DFT results

Within DD-RSH-CAM, Ag<sub>3</sub>SO<sub>4</sub>F (space group P-43m) (biaxially strained by -2.4% in the (001) plane) is found to have a theoretical electronic band gap of 4.41 eV.

Within SCAN+rVV10, Ti<sub>2</sub>MnFeIr<sub>2</sub>Al<sub>2</sub> (space group P-4m2) is found to have a density of states within about 0.2 eV of the Fermi energy of 0.460 states/eV per atom, a spin polarization near E<sub>F</sub> of -91.92 % and a maximum local spin moment of 1.156 μB.

ZnHg<sub>2</sub>S<sub>2</sub>Se (space group C2) was studied in r2SCAN+rVV10, where its ΔH<sub>f</sub> equals -0.43 eV/atom.

MgCdZnSe<sub>2</sub>S (space group P1) (P1 chemical order, 56% hetero-pairs) was studied in SevenNet-l3i5 (machine-learned potential), where its volume equals 25.5 Å^3/atom.